Computed values

WC gives alpha-CsI3Sn a calculated electronic band gap of 0.22 eV.
PBE predicts that Al6CoRh3Ru2 in Pmmm, No. 47 has a wavenumber of the lowest-lying optical phonon at the Brillouin zone centre (negative if imaginary) of 87.38 cm-1.
PBEsol gives AsBrFeNi in P3m1, No. 156 an electronic DOS in a window of about ±0.2 eV centered on the Fermi energy of 1.164 states/eV per atom, a mean magnitude of the group velocity on the Fermi surface of 1.926 10⁵ m/s, a near-EF spin polarization of -34.05 % and a maximum atom-resolved spin moment of 2.215 μB.
r²SCAN gives SrNi2As2 in I4/mmm a wavenumber of the lowest-lying optical phonon at the Brillouin zone centre (negative if imaginary) of -36.95 cm-1.
SevenNet-l3i5+D3(BJ) (machine-learned potential) gives WMoS2Se2 in P3m1 a wavenumber of the lowest-lying optical phonon at the Brillouin zone centre (negative if imaginary) of 20.95 cm-1.
PBEsol gives Ge5Si in P3m1, No. 156 (biaxial ε∥ = -1%, (0001) plane) a relative change in the (0001) interplanar spacing of 0.404 %.
TPSS predicts that CsI3Sr in Pm-3m, No. 221 has a formation enthalpy of -1.79 eV/atom.
PBEsol gives Mg2O8Pt3 in P63mc, No. 186 an elastic tensor component C13 of 91.50 GPa, an elastic tensor component C33 of 134.0 GPa, an elastic tensor component C44 of 42.00 GPa, a Poisson's ratio (Voigt–Reuss–Hill average) of 0.321, a polycrystalline longitudinal elastic wave velocity vl of 4.978 km/s and a shear sound speed (polycrystalline) of 2.556 km/s.
r²SCAN gives C4NbTi3 in P-43m, No. 215 (under uniaxial strain of +2% in the [110] direction, other dimensions fixed) an electronic DOS in a window of about ±0.2 eV centered on the Fermi energy of 0.396 states/eV per atom.
WC predicts that Cl6CuKW in F-43m, No. 216 (in the unit cell of KNaWCl6) has an electronic DOS in a window of about ±0.2 eV centered on the Fermi energy of 0.788 states/eV per atom.
PBE gives γ-Ge3N4 in Fd-3m, No. 227 (under uniaxial strain of +2% in the [110] direction, other dimensions fixed) a conduction-band effective mass of 0.17 mₑ.
PBEsol gives rhombohedral KNbO3 in R3m, No. 160 (initial symmetry R3m) a calculated electronic band gap of 2.42 eV.